crystal & symmetry & system & method & remark & result \\
\hline
O$_{2}$Si & I-42d, tetragonal & antimony dopant on a silicon site, 1 in 16 & rev-vdW-DF2 & - & total spin moment m$_{s}$ of the cell 1 μ_B; maximum local spin moment 0.215 μ_B \\
wolframite-type MgO$_{4}$W & P2/c, monoclinic & molybdenum dopant on a magnesium site, 1 in 4 & optPBE-vdW & - & total spin moment m$_{s}$ of the cell 3.942 μ_B \\
Al8PAs3Sb4 & Pm & neutral Al vacancy (site 5 of 8), 32-atom cell & PBEsol+D3(BJ) & doubtful & total spin moment m$_{s}$ of the cell 1.006 μ_B \\
K$_{2}$NbO$_{6}$Ta & Cm, monoclinic & hafnium dopant on a tantalum site, 1 in 4 & HSE06 & doubtful & total spin moment m$_{s}$ of the cell 0.999 μ_B \\
Al$_{5}$As$_{3}$Ga$_{2}$P$_{4}$ & R3m, rhombohedral & silicon dopant on a phosphorus site (site 3 of 4), 1 in 16 & HSE06 & doubtful & total spin moment m$_{s}$ of the cell 0.000 μ_B; maximum local spin moment 0.000 μ_B \\
ordered Ba$_{0.8}$Sr$_{0.2}$O & I4/m, tetragonal & arsenic dopant on an oxygen site (next to 4 Ba and 2 Sr), 1 in 20 & PBEsol & - & total spin moment m$_{s}$ of the cell 0.995 μ_B; maximum local spin moment 0.306 μ_B \\
Cl$_{6}$In$_{2}$RbY & R3, rhombohedral & neutral hydrogen at an interstitial site, 30-atom cell & AM05 & - & total spin moment m$_{s}$ of the cell 1 μ_B; maximum local spin moment 0.366 μ_B \\
Cs4FeO3 & P-1 & neutral O vacancy (7-fold site), 32-atom cell & r2SCAN+rVV10 & doubtful: the moment doesn't fit the electron count, so bands are partly filled on this k-mesh & total spin moment m$_{s}$ of the cell 14.17 μ_B; maximum local spin moment 3.257 μ_B \\
Cs3Rb2AuBi2 & R-3m & neutral Rb vacancy, 32-atom cell & WC & doubtful & total spin moment m$_{s}$ of the cell 0.375 μ_B; maximum local spin moment 0.054 μ_B \\
Cu$_{4}$SnSr & F-43m, cubic & iron dopant on a copper site, 1 in 16 & LDA & doubtful: the moment doesn't fit the electron count, so bands are partly filled on this k-mesh & total spin moment m$_{s}$ of the cell 3.221 μ_B; maximum local spin moment 2.678 μ_B \\
CuLiO$_{4}$Sr$_{2}$ & P4/mmm, tetragonal & neutral copper monovacancy, 32-atom cell & PBEsol & doubtful: the moment doesn't fit the electron count, so bands are partly filled on this k-mesh & total spin moment m$_{s}$ of the cell 2.778 μ_B; maximum local spin moment 0.426 μ_B \\
Ba$_{2}$MgP$_{2}$ & Cmc2$_{1}$, orthorhombic & neutral barium monovacancy (9-fold site), 30-atom cell & optB86b-vdW & doubtful: the moment doesn't fit the electron count, so bands are partly filled on this k-mesh & total spin moment m$_{s}$ of the cell 1.164 μ_B; maximum local spin moment 0.165 μ_B \\